Simulation summary

Crystal  Space group  System  experimental value  Functional  Remark  Result
triclinic V9O17  P-1  -  -  r²SCAN+U with independent particles and r²SCAN+U's gap  -  difference in optical absorption threshold between polarizations 0.03 eV; ε∞ (IPA) 14.55; α at λ = 589 nm 10.55 per μm; maximum theoretical power conversion efficiency (PCE) of a solar absorber layer 50 nm thick 0.0 %
monoclinic Ca3Mo2O7  Cc  -  -  r²SCAN+U+rVV10  without scattering by spins  r2SCAN+U phonon thermal conductivity in the a direction at 300 K from Boltzmann transport theory 4.41 W m⁻¹ K⁻¹; b-axis κL at 300 K from the phonon BTE with r2SCAN+U 5.17 W m⁻¹ K⁻¹; κph ∥ c (300 K, BTE, r2SCAN with Hubbard U) 5.81 W m⁻¹ K⁻¹; average κL at 300 K without isotope scattering (r2SCAN+U, phonon BTE) 5.17 W m⁻¹ K⁻¹; lattice thermal conductivity along the most conductive direction at 300 K (BTE, r2SCAN+U) 5.82 W m⁻¹ K⁻¹
rhombohedral ZnAlAsSe  R3m  -  -  r²SCAN  -  κ_lat along the a axis at 300 K from the phonon Boltzmann equation in r2SCAN 19.25 W m⁻¹ K⁻¹; phonon thermal conductivity along b at 300 K from r²SCAN Boltzmann transport calculations 19.25 W m⁻¹ K⁻¹; lattice thermal conductivity along [001] at 300 K obtained by solving the BTE with r2SCAN force constants 16.26 W m⁻¹ K⁻¹; cutoff MFP giving half of the total lattice thermal conductivity at 300 K by the BTE with the r2SCAN meta-GGA 96.7 nm; average lattice thermal conductivity κL at 300 K without isotope scattering (Boltzmann transport equation, r2SCAN) 19.08 W m⁻¹ K⁻¹; τ_4ph⁻¹/τ_tot⁻¹ for heat-carrying modes (r2SCAN-BTE, T = 300 K) 11.6 %
Ca2CdSb2  Pnma  (100) surface  -  r²SCAN+rVV10  -  ionization potential 3.3 eV
CaNbO3  Pnma  -  -  r²SCAN  -  smallest principal value of ħω_p 3.88 eV; ratio of the two largest principal plasma energies (smaller/larger) 0.95; fraction of incident solar radiation absorbed by a flat surface 48 %; luminous transmittance in daylight (10 nm film) 96 %; Q_LSP (−ε′/ε″) at 633 nm 0.96; reflectivity R(λ = 633 nm) 42 %
CaMg2Au4  I4/mmm  -  -  r²SCAN  -  magnetization M 0.0 μ_B/atom
orthorhombic CdAlSbS  Pmn2_1  -  -  r²SCAN+rVV10  -  shear modulus 24 GPa; E-modulus 62 GPa
CdI2-type GeI2  P-3m1  -  -  PBEsol, with the gap widened to HSE06's  -  electronic part of the relative permittivity after widening the bandgap to that of HSE06 7.5; total (electronic + ionic) dielectric constant with the gap shifted to that of HSE06 28.3
hexagonal NdRh3B2  P6/mmm  -  -  r²SCAN with the coupling to phonons  -  linear specific heat coefficient γel (r2SCAN, incl. any SOC correction) 9.40 mJ/(mol K²)
monoclinic CrGeO4  C2/m  -  -  r²SCAN+U  -  average linear thermal expansion coefficient at 300 K from r2SCAN+U in the full quasi-harmonic approximation 5.7 10⁻⁶/K; fraction of the positive contribution to thermal expansion canceled by modes with negative Grüneisen parameters at 300 K (r2SCAN+U) 2 %
trigonal SnV2O6  P-31m  (11-22) slab  -  r²SCAN  -  surface energy σ 0.8 J/m²
orthorhombic InSbS3  Pnma  -  -  r²SCAN+rVV10  -  shear modulus 19 GPa; E-modulus 49 GPa
monoclinic Na4Ca2MgGe2N6  C2/m  -  -  r²SCAN  -  ρ 3.52 g/cm3; decomposition energy (negative if stable) 36 meV/atom; cohesion energy 3.63 eV/atom
hexagonal La3CSb  P6_3/mmc  -  -  r²SCAN  -  atomic volume 28 A^3/atom
orthorhombic ScInTe3  Cmc2_1  -  -  r²SCAN, without spin-orbit coupling, over all directions  -  average electron effective mass 0.50 m_0
NbRu3C  Pm-3m  -  -  r²SCAN  -  ρ 10.36 g/cm3; decomposition energy (negative if stable) 206 meV/atom; cohesion energy 6.64 eV/atom; DOS at the Fermi level 0.70 per eV per atom
tetragonal Ba3Nb2O7  I4/mmm  -  -  Boltzmann equation in r²SCAN  -  fraction of the phonon thermal conductivity carried by interband tunneling at 300 K (r2SCAN BTE) 3.95 %; r2SCAN Boltzmann-equation mean phonon linewidth relative to frequency at 300 K 1.65 %
monoclinic InSbS4  P2/m  -  -  r²SCAN+rVV10  -  bulk modulus 35 GPa
cubic CsAu3Te3  Pm-3n  (110) slab  -  r²SCAN+rVV10  -  workfunction 4.0 eV
Sr12Al14O33  I-4  (211) surface  -  r²SCAN+rVV10  perhaps lowered by a distortion  surface energy σ 1.2 J/m²
zinc-blende HgSe  -  -  formation enthalpy -57.011 kJ/mol (α, 298 K)  PBEsol  -  formation energy per atom -0.2 eV/atom
tetragonal CaMg30FeO32  P4/mmm  -  -  r²SCAN+U  -  formation energy per atom -3.0 eV/atom
hexagonal BaYCd4  P6/mmm  -  -  anisotropic Eliashberg theory in r²SCAN  -  Tc (anisotropic Eliashberg, r2SCAN) 0.8 K
tetragonal NiGa5  I4/mcm  -  -  r²SCAN with the coupling to phonons  -  r2SCAN Sommerfeld coefficient 3.86 mJ/(mol K²)
orthorhombic ordered CdTe0.25Se0.75  Pmm2  -  -  r²SCAN+rVV10  -  ρ 5.66 g/cm3; decomposition energy (negative if stable) 8 meV/atom; cohesion energy 2.66 eV/atom
tetragonal TiGaAl2  P4/mmm  spin-orbit: if heavy  -  isotropic Eliashberg theory in r²SCAN  -  Tc from the isotropic Eliashberg equations using r2SCAN with any SOC correction applied 0.6 K
hexagonal TbPdAl  P-62m  (20-21) slab  -  r²SCAN  -  surface energy σ 1.4 J/m²
SmInS3  Pnma  temperature: 300  -  HSE06  -  κL along c at 300 K (HSE06, phonon BTE) 0.95 W m⁻¹ K⁻¹
rhombohedral Li2Sr2Mg15  R-3m  (10-11) slab  -  r²SCAN  -  workfunction 3.4 eV
orthorhombic Ti3Co5  Cmmm  (111) slab  -  r²SCAN  -  workfunction 4.2 eV
rhombohedral NaBiS2  R-3m  (10-14) slab  -  r²SCAN+rVV10  -  surface energy σ 0.4 J/m²
monoclinic Ag2HgGeSeS3  Pc  -  -  HSE06  -  theoretical band gap 1.4 eV